DFT results

compound  case  theory  remark  mixing enthalpy ΔH_mix with respect to MoSTe and MoSeTe in the same 2D structure [meV atom⁻¹]
Mo₃SeS₂Te₃  ultrathin sheet  WC  doubtful: it includes the strain energy of another functional's geometry  8.119